{"compound": "hexagonal lanthana", "space_group": "P-3m1", "system": "substitutional Ni impurity at the La site, charge 0, spin 3/2, about C3v symmetry, nucleus: La with 7 O at 2.34 to 2.74 Å, 3.34 Å from the atom with the most spin, mean of 3 alike", "method": "r2SCAN on HSE06 geometries", "remark": "hardly checked against measurements for such a metal; the isotropic part lacks core polarization", "¹³⁹La isotropic hyperfine coupling constant [MHz]": -2.13, "anisotropic HF constant b of ¹³⁹La (defined by A∥ = a + 2b) [MHz]": 0.37}